1. YHfCoNi (Pmc21), +2.4% strain applied along the [100] axis: SCAN DOS within ~0.2 eV of EF 0.701 states/eV per atom
2. K5AgS3 (P-62m): LDA minimum optical phonon frequency ω_min at the Γ point (imaginary modes negative) -40.02 cm-1